Q: What does r²SCAN+rVV10 give for the band of the wag of NH2 bonded to Si (one mode per cell) at the reacting site before the step N-H* + HfCl4 → N-HfCl3* + HCl on a-Si₃N₄ surface (4.3 NH₂ nm⁻², 4.3 NH nm⁻²) (A_cell = 1.2 nm²) (remark: such values missed their lab check in r2SCAN+rVV10; one small patch, and a learned potential made the glass)?
A: The harmonic wavenumber is 670 cm-1.

Q: What does LAK on r²SCAN geometries give for an In atom (with a share of the trapped electrons; neighbours O at 2.13, 2.23, 2.24, 2.31 and 2.60 Å; nearest metal Ga at 2.76 Å; 2.87 Å from the defect) at an O vacancy holding one H (charge -1; as H on metal; the missing O was bonded to 2 In, 1 Ga and 1 Zn; nearest metals In at 2.1 Å, Zn at 2.1 Å, Ga at 2.3 Å, In at 2.9 Å and Ga at 3.4 Å) in a-In–Ga–Zn–O with cation ratio In:Ga:Zn = 2:3:1 (remark: such values missed their lab check, which had only other elements; a learned potential made the glass; it may ionize in a larger cell; metals trap two of the electrons, and in HSE06 such forms are almost never as stable as charge +1)?
A: The quadrupole coupling C_Q of ¹¹⁵In is -172 MHz and the field-gradient asymmetry η is 0.28.

Task: estimate the r²SCAN on HSE06 geometries result for a P–Mg defect pair (P_{N}–Mg_{Ga}) in alpha-GaN (charge 0, spin 1/2, about C3v symmetry, nucleus: N with 4 Ga at 1.95 to 1.96 Å, 3.26 Å from the atom with the most spin, mean of 3 alike).
Answer: quadrupole coupling eQVzz/h of ¹⁴N 0.37 MHz and net spin on the atom (in its Voronoi cell) 0.050 electrons

Task: estimate the r²SCAN+rVV10 result for a gain peak (mostly the O-H stretch of weakly hydrogen-bonded OH bonded to Si; the 3rd highest in wavenumber of 3 such) in the infrared difference spectrum (after less before, reacting groups only, field normal to the surface, 20 cm-1 line width) of the step O-MoOCl3* + H → O-MoOCl2* + HCl (earlier: MoOCl4 binds at O-H and loses Cl as HCl) on α-cristobalite SiO₂(101) slab bearing 4.9 single silanols (≡Si-OH) per square nanometer of surface (A_cell = 1.6 nm²) (remark: such values missed their lab check in r2SCAN+rVV10; the product may have lower forms).
Answer: harmonic wavenumber 3702 cm-1

Task: estimate the HSE06 hybrid DFT result for a substitutional Nb impurity at the Al site (Nb_{Al}) in monoclinic Al₇BN₈ [Cm, no. 8] (ordered alloy, Wyckoff position 4b, coordinated by 4 N at an average distance of 1.90 Å).
Answer: highest stable charge 2 e

Task: estimate the PBE0-D3(BJ) result for the gas-phase reaction BH2N(C(CH3)(NCH3))(CH3) → CH3NC(CH3)NCH2 + BH3 (remark: the same calculation in ωB97M-V missed its lab check on main-group barriers; the saddle lies below the separated products).
Answer: activation entropy at 298 K and 1 bar (one step) -16 J/(mol K)

Q: What does HSE06 on r²SCAN geometries give for heavily lead-doped ZnO (P63mc, 2.78% of the zinc replaced, 1.2×10²¹ dopant atoms/cm³) (periodic array of neutral dopants, at the undoped r2SCAN lattice, no spin-orbit coupling) (remark: not checked against measurements)?
A: The computed mean energy of the Pb s level in the gap (above the valence band edge) is 1.00 eV, the computed bottom of the Pb s level in the gap (above the valence band edge) is 0.85 eV, the computed top of the Pb s level in the gap (above the valence band edge) is 1.05 eV, the filling of the Pb s level in the gap is 100 % and the share on Pb of the Pb s level in the gap is 27 %.

Task: estimate the RPBE on r²SCAN geometries result for a substitutional Mn impurity at the Al site (Mn_{Al}) in cubic OsAl [Pm3̄m, no. 221] (element-rich limits at μi = μi(pure element) or where a vacancy formation energy reaches zero, other compounds neglected) (remark: not checked against measurements).
Answer: solution energy (Os-rich, Mn from bulk Mn) -0.25 eV and solution energy (Al-rich, Mn from bulk Mn) 0.47 eV

Task: estimate the BEEF-vdW on rescaled rev-vdW-DF2 geometries result for a single Sc antisite atom on the Si sublattice, 2.1 Å beneath the Sc-terminated (010) surface of ScSi (in the c < a < b setting, Sc leaves the lattice site during relaxation) (remark: the same calculation in rev-vdW-DF2 missed its lab check on pure metals; a host atom moved far off its site).
Answer: substitution energy (Sc taken from solid Sc, Si returned to solid Si) 2.88 eV

Q: What does rev-vdW-DF2 give for the band of the antisymmetric Si-C stretch of CH3 bonded to Si (mixed with the rock of CH3 bonded to Si; 2 modes per cell) at the reacting site after the step N-H* + SiMe3(NMe2) → N-SiMe3* + HNMe2 on (NH₂ + H)/AlN(101̄0) at full coverage (one NH₂ atop each surface Al, one H atop each surface N) (A_cell = 0.9 nm²) (remark: the product may have lower forms)?
A: The mean length of the stretching bonds is 1.887 Å.

Q: What does r²SCAN-D4/SMD//B3LYP-D4 give for SiO₂ etching in water (cluster Si(OSiH₃)₃-OSiH₃, Si-O bond broken by 2 HF) (reactants plus 3 explicit H2O, preformed etchant complex conc. 1 M, associative mechanism) (remark: this method missed its lab check)?
A: The Gibbs energy of the product complex relative to the separated reactants (25 °C) is 32.5 kJ/mol.

Task: estimate the B3LYP-D4/C-PCM result for In–N bond cleavage in InF₂(H₂O)-NHIn(OH)₂(H₂O) (a cluster model of InN) by HCl in aqueous solution (3 extra explicit H2O, [preassociated etchant] = 1 M, via initial coordination of the entering group to the metal) (remark: this method missed its lab check; the metal has fewer neighbors than in many solids, so may react far more easily than its film; the metal may hold too few waters; ωB97M-V's barriers on metals are below measured ones; forms with a further bridge, which can be much lower, were left out).
Answer: Gibbs energy rise at 25 °C (between the two points that set ωB97M-V's barrier) 73.1 kJ/mol